Crystal, Space group, System, Method, Remark, Formation energy [eV/atom], observed
SrCaAu2Bi2, P3m1, 1 + 1 superlattice, PBEsol, -, -0.7, -
Nb2Se3, "P21/m, No. 11", -, HSE06, -, -1.0, -
BaCu3Si, "P4/nmm, No. 129", -, MS-PBEl, doubtful: it includes the strain energy of another functional's geometry, -0.1, -
Hf4PdCu, "Cmmm, No. 65", -, MS-PBEl, doubtful: it includes the strain energy of another functional's geometry, -0.4, -
Cd2SiGeN4, "I-4, No. 82", 3 + 3 superlattice, PET-OMAD-S (machine-learned potential), -, -0.4, -
ZrCrV4C2, "Amm2, No. 38", 1 + 1 superlattice, PBEsol, -, -0.3, -
LaRuAl3, "Pm-3m, No. 221", -, r²SCAN, -, -0.6, -
CaLaSe2, "P4/mmm, No. 123", -, HSE06, -, -2.2, -
CsRbCd2SbBi, "Pmm2, No. 25", 1 + 1 superlattice, LAK, doubtful: it includes the strain energy of another functional's geometry, -0.4, -
Yb2PdPtSb2, "P-4m2, No. 115", 1 + 1 superlattice, PBEsol, -, -0.9, -
Hf2TaNbCr8, P-4m2, 1 + 1 superlattice, WC, doubtful: it includes the strain energy of another functional's geometry, -0.1, -
Rh3Ni, "Pm-3m, No. 221", -, PBEsol, -, 0.1, -
NbN, "P-62m, No. 189", -, PBEsol, -, -1.4, NbN (phase not stated): formation enthalpy -59 kcal/mol (298 K)
Nb2Ir2SiGe, "P-6m2, No. 187", -, RPA@r2SCAN, -, -0.7, -
Rb2Al2BiAsH2, "Pc, No. 7", 2 + 2 superlattice, r2SCAN+D4, doubtful: it includes the strain energy of another functional's geometry, -0.4, -
ordered Zr0.5Ti0.5Ge, "Pmma, No. 51", -, WC, -, -0.6, -